Calculated properties

## HfZrS2Se2 (Cm), sheet, 2 layers
r2SCAN+D3(BJ) results
remark: doubtful
ionization potential: 6.15 eV

## Ca2IrAgC (P4/mmm), Pt_Ag, 1 in 6
hybrid DFT (HSE06) results
substitution energy: -0.69 eV

## CoNi3 (Imm2), (100) surface, 3.7 Å film
DFT (LDA) results
magnetic moment: 1.00 Bohr magnetons per atom

## La3AuZn2, (110) film, about 8 Å thick
mBEEF results
DOS near E_F (about ±0.2 eV): 1.003 states/eV per atom